DFT results

compound  symmetry  case  functional  remark  result
TiFe3Co2  Cmmm  (100) surface, 4.0 Å film  GGA-PBE  doubtful  mean nearest-neighbor separation 2.410 angstrom; geometric slab thickness excluding atomic radii 2.496 angstrom; shortest interatomic distance d_min 2.371 angstrom
Th2Al(101) surface  I4/mcm, no. 140  11.2 Å film  r2SCAN meta-GGA  -  mean nearest-neighbor separation 3.060 angstrom; geometric slab thickness excluding atomic radii 9.681 angstrom; shortest interatomic distance d_min 2.829 angstrom
MgFeF4  -  (100) film, about 10 Å thick ({110} on the underlying tetragonal axes), with Br for the outermost F  GGA-PBEsol  -  mean nearest-neighbor separation 2.070 angstrom; z_max − z_min of the atomic positions 10.99 angstrom; distance from a substituent to the closest unsubstituted atom of the slab 2.568 angstrom
HfZrN(100) surface  Pmn2_1, no. 31  4.9 Å film  GGA-PBEsol  -  mean nearest-neighbor separation 2.105 angstrom; geometric slab thickness excluding atomic radii 3.115 angstrom; shortest interatomic distance d_min 2.047 angstrom
VW2Si6  Immm  (001) surface, 9.5 Å film  GGA-PBEsol  -  mean nearest-neighbor separation 2.537 angstrom; geometric slab thickness excluding atomic radii 7.800 angstrom; shortest interatomic distance d_min 2.499 angstrom
Hg  -  (101) film, about 12 Å thick, with Zn for the outermost Hg  GGA-PBEsol  -  mean nearest-neighbor separation 2.911 angstrom; z_max − z_min of the atomic positions 9.075 angstrom; distance from a substituent to the closest unsubstituted atom of the slab 2.862 angstrom
GaAlNAs(11-20) surface  P3m1, no. 156  7.1 Å film  GGA-PBEsol  -  mean nearest-neighbor separation 2.002 angstrom; geometric slab thickness excluding atomic radii 6.643 angstrom; shortest interatomic distance d_min 1.811 angstrom
ZrTi2N3(110) surface  I4/mmm, no. 139  6.5 Å film  GGA-PBEsol  -  mean nearest-neighbor separation 2.066 angstrom; geometric slab thickness excluding atomic radii 4.621 angstrom; shortest interatomic distance d_min 1.977 angstrom